Calculated properties

Bi2C2O10S (P-42_1m) was studied in a learned potential, where its energy difference E(lowest other structure found) − E(crystal) with both relaxed by an ML potential instead of DFT equals -6 meV atom⁻¹.

Within a learned potential, ordered Na0.5Li2.5Sn (R-3m) is found to have an energy difference E(lowest other structure found) − E(crystal) with both relaxed by an ML potential instead of DFT of 1 meV atom⁻¹.

La2MgBe2Si4 (Cmmm) was studied in a learned potential, where its energy difference E(lowest other structure found) − E(crystal) with both relaxed by an ML potential instead of DFT equals -105 meV atom⁻¹.

YLi2F5 (Pmmn) was studied in a learned potential, where its energy difference E(lowest other structure found) − E(crystal) with both relaxed by an ML potential instead of DFT equals -24 meV atom⁻¹.